Calculations on silver on the Ni sublattice at the Σ3 (112)[1-10] symmetric tilt grain boundary in NiAl with the CsCl structure (areal solute density 1.24 atoms/nm²) with r2SCAN meta-GGA (remark: not checked against measurements) yield an E_seg at the most stable site vs. the same site type in bulk NiAl (negative if bound) of -0.35 eV.